DFT results

LAK ΔSCF on r2SCAN geometries predicts that an O atom (neighbours In at 2.08 Å (which has 4 O), In at 2.09 Å (5 O), In at 2.63 Å (6 O); 3.28 Å from the defect) at an O vacancy (charge 0; the missing O was bonded to 3 In and 1 Ga; nearest metals In at 1.9 Å, In at 2.2 Å, In at 2.5 Å, Ga at 3.1 Å and Ga at 3.5 Å) in amorphous In-Ga oxide (In:Ga = 3:1) (remark: not checked against measurements; a learned potential made the glass; it may ionize in a larger cell; includes a lasting rearrangement of the glass) has a ΔE_B(O 1s) with respect to the pristine-film O average of -1.58 eV.
DFT-HSE06 predicts that wurtzite-type AlN with boron on 25% of the cation sites, filling adjoining basal planes sequentially (Al36B12N48 cell at its equilibrium lattice parameters) (remark: not checked against measurements) has an a-axis lattice constant of 3.094 angstrom and a lattice parameter c of 4.715 angstrom.